Computed values

Task: estimate the ωB97X-D3(BJ) result for Rh(Me-amd)(CO) + GeH₄ → RhH(Me-amd)(GeH₃)(CO) (oxidative addition, gas phase) (Me-amd: N,N'-dimethylacetamidinate).
Answer: Hirshfeld stockholder charge of the first reactant's rhodium atom 0.21 e, length of the germanium–hydrogen bond that reacts in the second reactant 1.53 angstrom, MBO of the reacting Ge–H bond in reactant 2 0.96 and q(Ge) (Hirshfeld, second reactant) 0.24 e